Calculations on Bi2ScAsSe4Te2 (space group Cm, #8) with r²SCAN+rVV10 (remark: doubtful: it includes the strain energy of another functional's geometry) yield an energy of mixing from ScAs3Se4Te2 and ScBi3Se4Te2 in the Cm structure of 30.52 meV/atom.